crystal & symmetry & system & method & remark & Voronoi atomic spin population ρ [electrons] \\
\hline
sinoite (Si$_{2}$N$_{2}$O) & - & Cr substituting for Si, charge -1, spin 3/2, about C1 symmetry, nucleus: Cr with 1 O at 1.84 Å and 3 N at 1.91 to 1.92 Å, part of the defect and with the most spin & PBEsol on HSE06 geometries & - & 2.650 \\
4H-SiC & P63mc & Mg on Si's site next to N on C's site, 4H polytype, charge +1, spin 1, on the hexagonal site of C and the quasi-cubic site of Si, about Cs symmetry, nucleus: Si with 4 C at 1.85 to 1.88 Å, 1.85 Å from the atom with the most spin, mean of 2 alike, the higher in isotropic coupling's size of 2 such & PBEsol on HSE06 geometries & - & 0.005 \\
α-Al$_{2}$O$_{3}$ & R-3c, rhombohedral & Os substituting for Al, charge -2, spin 1/2, about C1 symmetry, nucleus: Os with 6 O at 2.08 to 2.39 Å, part of the defect and with the most spin & r²SCAN on HSE06 geometries & this charge is never the stable one & 0.666 \\
HfO2 & Pca21 & W on Hf's site, charge -1, spin 3/2, about C1 symmetry, nucleus: W with 6 O at 2.07 to 2.23 Å, part of the defect and with the most spin & DD-PBE0 on HSE06 geometries & the electron may be partly the host's own & 2.215 \\